formula & case & functional & remark & distance from the attacked Si to the leaving C [Å] & distance from the attacked Si to the molecule's O [Å] & distance from the molecule's O to the transferred H [Å] & distance from the leaving C to the transferred H [Å] \\
\hline
amorphous Si$_{36}$N$_{22}$C$_{28}$H$_{54}$ (SiCN:H, [H] = 39 at.%) & reaction Si-C + CH3OH → Si-OCH3 + H-C of one molecule with one Si-C bond, at one 1.89 Å bond picked as typical, with the attacked Si bonded to 3 N and 1 C, and the leaving C to 2 H and 2 Si at angles of 107°, 110° and 115° to the bond, in the product & r2SCAN+rVV10 & the glass is a bond-switching model & 3.47 & 1.64 & 2.35 & 1.09 \\